- PaPuSe4 [P4/mmm]: r2SCAN+rVV10 electrons per atom (filled shells, Pa 6d) 2.6, electrons per atom (filled shells, Pa 5f) 1.7, band centre from the Fermi level (filled shells, Pa 5f) -2.14 eV, electrons per atom (filled shells, Pu 6d) 2.0, electrons per atom (filled shells, Pu 5f) 5.4, band centre from the Fermi level (filled shells, Pu 5f) -1.06 eV
- C13H8BrN3O [P-1]: r2SCAN+rVV10 electrons per atom (filled shells, N 2p) 3.6, band centre from the valence band top (filled shells, N 2p) -4.59 eV, electrons per atom (filled shells, Br 4p) 4.8, band centre from the valence band top (filled shells, Br 4p) -3.37 eV
- Bi3STe2 [P-3m1]: r2SCAN+rVV10 band centre from the Fermi level (filled shells, Te 5p) -3.14 eV, electrons per atom (filled shells, S 3p) 4.6, band centre from the Fermi level (filled shells, S 3p) -3.34 eV
- Y4AgAl [P4/mmm]: r2SCAN field gradient Vzz (Ag) -2.97 ×10²¹ V/m², field gradient's asymmetry (Ag) 0.00, field gradient Vzz (Al) -0.99 ×10²¹ V/m², field gradient's asymmetry (Al) 0.00, quadrupole coupling size (Al) 3.50 MHz, highest NQR line (Al) 1.05 MHz
- AgBiOSe [Pca2_1]: r2SCAN energy above hull 0.0 meV/atom, cohesive energy 3.34 eV/atom, density 8.90 g/cm³, formation energy with spin-orbit coupling -0.602 eV/atom
- Br8Ga2Hg [C2/m]: HSE06 theoretical least direct gap 3.22 eV, theoretical band gap with spin-orbit coupling 3.12 eV, theoretical least direct gap with spin-orbit coupling 3.14 eV
- Au4CaZn9 [I4/mcm]: r2SCAN colour CIELAB (L*) 85, colour CIELAB (a*) -2, colour CIELAB (b*) 2, colour CIELAB (C*) 3
- HfNPtTi2 [P4/mmm]: r2SCAN states at the Fermi level 0.49 per eV per atom
- LaCuCl4 [I41/amd]: r2SCAN r2SCAN gap without the coupling 2.26 eV
- AgGe5Te6 [C2/m]: r2SCAN+rVV10 field gradient Vzz (Ag) -1.19 ×10²¹ V/m², field gradient's asymmetry (Ag) 0.12
- Nb2PtTe6 [C2/m]: r2SCAN+rVV10 states at the Fermi level per eV per atom of its element (Pt 5d) 0.13, states at the Fermi level per eV per atom of its element (Nb 4d) 0.42, states at the Fermi level per eV per atom of its element (Te 5s) 0.005, states at the Fermi level per eV per atom of its element (Te 5p) 0.13
- BaHfS3 [P4/mbm]: r2SCAN mean Bader basin volume (Ba) 26.7 Å³, mean Bader basin volume (Hf) 12.1 Å³, mean Bader basin volume (S) 28.2 Å³
- Zr2Ni6Zn [P-3m1]: r2SCAN interband ε2 (0.5 eV) 72, interband ε2 (0.75 eV) 53, interband ε2 (1 eV) 44, interband ε2 (1.25 eV) 36, interband ε2 (1.5 eV) 37, interband ε2 (2 eV) 25
- PSe2TeY4 [P2/m]: r2SCAN+rVV10 plasma frequency 3.66 eV, rms Fermi velocity 6.04 ×10⁵ m/s, resistivity times mean free path 23.6 ×10⁻¹⁶ Ω m², lowest plasma frequency 2.92 eV, highest plasma frequency 4.07 eV, resistivity times mean free path along best axis 19.5 ×10⁻¹⁶ Ω m²
- Ag4F7Zn [C2/m]: r2SCAN formation energy -1.52 eV per atom
- Au3InSb [Cmcm]: r2SCAN width of hyperbolic range 0.00 eV, mean interband ε2 from 800 to 2500 nm 34